Fe3CuSb4Te4 (Pm) by HSE06 hybrid DFT (remark: not the ground state) -> maximum local spin moment 2.959 μB
rhombohedral Cr₃GaSe₈Zn₂ (No. 166) by r2SCAN meta-GGA (remark: not the ground state) -> maximum local spin moment 3.026 μB